half-Heusler NiMnSb | DFT (LDA) | enthalpy of formation -0.04 eV atom⁻¹
wulfenite (lead molybdate) | revPBE+D3 (remark: D3 may have made this false) | elastic constant C33 64.9 GPa | elastic constant C44 25.5 GPa | elastic constant C66 24.9 GPa; vs observed: C33 = 95.2 GPa (single crystal, 293 K), C44 = 26.7 GPa (wulfenite, 298 K), C66 = 33.7 GPa (single crystal)